First-principles data

According to r2SCAN+rVV10, the reaction O-H* + Ru(EtCp)2 → O-Ru(EtCp)* + EtCpH (Ru(EtCp)2 = bis(ethylcyclopentadienyl)ruthenium) at a full inhibitor layer of butyltrihydroxysilane (bound by Si(nBu)(OH)3 → SiC4H11O3* + H*; 2.8 per nm²) on methylated amorphous SiO2 (a model of SiOCH), with 2.8 Si-CH3 and 1.4 OH per nm² (1.45 nm² cell) (remark: not checked against measurements; a higher saddle may lie on the way; a lower path may exist; one patch of a glass that a learned potential made; the slab may have a lower form) has a ΔE_TS (vs. separated reactants) of 3.10 eV, an E_a from the adsorbed state of 3.89 eV and a shift of the transition-state energy by the inhibitor, inhibited less uninhibited surface, each at its best site of 1.92 eV.
At the optB88-vdW//r2SCAN+rVV10 level, the reaction [C5H6O2]H* + Ru(EtCp)(dmpd) → [C5H6O2]Ru(EtCp)* + Hdmpd (Ru(EtCp)(dmpd) = (2,4-dimethylpentadienyl)(ethylcyclopentadienyl)ruthenium) at a full inhibitor layer of acetylacetone (enol) (bound by Hacac → C5H7O2* + ½ H2; 2.5 per nm²) on bare Ru(0001) (1.57 nm² cell) (remark: not checked against measurements; the top may be a constrained point on the way into the layer) shows a ΔE_TS (vs. separated reactants) of 0.96 eV.
At the HSE06-D3(BJ)//r2SCAN+rVV10 level, the reaction N-H* + HfCl4 → N-HfCl3* + HCl at a full inhibitor layer of 1,2-ethanedithiol (bound by ethanedithiol + NH2* → C2H5S2* + NH3; 3.4 per nm²) on amorphous Si3N4 film surface with NH2 and NH site densities of 4.3 and 4.3 nm⁻², respectively (1.16 nm² periodic slab model) (remark: not checked against measurements; from a constrained structure, not a true saddle; its edge-sharing tetrahedra may be unusually reactive; one patch of a glass that a learned potential made; the reference layer relaxed to a lower form; the slab has a lower form) shows a ΔE_TS (vs. separated reactants) of 0.61 eV, an E_a from the adsorbed state of 1.94 eV and a shift of the transition-state energy by the inhibitor, inhibited less uninhibited surface, each at its best site of 2.10 eV.
According to r2SCAN+rVV10, the reaction Hf(NEtMe)4 → Hf(NEtMe)3* + NEtMe* (Hf(NEtMe)4 = tetrakis(ethylmethylamido)hafnium) at a full inhibitor layer of (dimethylamino)trimethylsilane (bound by SiMe3(NMe2) → SiC5H14N* + ½ H2; 2.0 per nm²) on W(110) (clean surface) (1.48 nm² periodic slab model) (remark: not checked against measurements; the inhibitors move aside, over an unknown barrier) has a ΔE_TS (vs. separated reactants) of 1.55 eV, an E_a from the adsorbed state of 2.33 eV, a shift of the transition-state energy by the inhibitor, inhibited less uninhibited surface, each at its best site of 4.82 eV and a reaction energy with the products still adsorbed, referenced to the separated reactants of 0.73 eV.
According to HSE06-D3(BJ)//r2SCAN+rVV10, the reaction [C2H5O]* + Mo(PhEt)2 → [C2H5O]Mo(PhEt)* + PhEt (Mo(PhEt)2 = bis(ethylbenzene)molybdenum) at a full inhibitor layer of ethanol (bound by EtOH + OH* → C2H5O* + H2O; 5.4 per nm²), less one molecule per cell, on amorphous Al2O3 with 7.2 OH per 100 Å² of surface (1.11 nm² periodic slab model) (remark: not checked against measurements; from a constrained structure, not a true saddle; one patch of a glass that a learned potential made; the slab has a lower form; the top may be a constrained point on the way into the layer) has a ΔE_TS (vs. separated reactants) of 2.18 eV.
According to rev-vdW-DF2//r2SCAN+rVV10, the reaction O-H* + Hf(NMe2)4 → O-Hf(NMe2)3* + HNMe2 (Hf(NMe2)4 = tetrakis(dimethylamido)hafnium) at a full inhibitor layer of trimethoxy(propyl)silane (bound by Si(nPr)(OMe)3 + H* → SiC5H13O2* + CH4O; 2.5 per nm²), less one molecule per cell, on amorphous HfO2 with 6.7 OH per nm² (1.19 nm² cell) (remark: not checked against measurements; one patch of a glass that a learned potential made; the top may be a constrained point on the way into the layer) has a ΔE_TS (vs. separated reactants) of -0.04 eV and a shift of the transition-state energy by the inhibitor, inhibited less uninhibited surface, each at its best site of 1.63 eV.